At the DFT-r2SCAN level, CsLiLa2O4 (Cmcm) shows a density-of-states mass of conduction electrons of 0.93 mₑ, a N_C (300 K) of 2.2e+19 per cm³, an energy offset of the second conduction band from the first of 0.13 eV, a m_h* of 5.1 mₑ, an effective hole mass for density of states calculations of 8.5 mₑ and a 300 K effective density of valence-band states N_V of 6.2e+20 per cm³.